DFT results

c-Si, interstitial Tc, charge 0, spin 1/2, about D2d symmetry, nucleus: Si with 4 Si at 2.36 Å, 6.08 Å from the atom with the most spin, mean of 8 alike
functional: hybrid DFT (HSE06)
remark: sensitive to the k-mesh; the isotropic part lacks core polarization
principal ²⁹Si hyperfine value (smallest in size): -3.30 MHz
principal ²⁹Si hyperfine value (middle in size): -3.37 MHz
principal ²⁹Si hyperfine value (largest in size): -4.86 MHz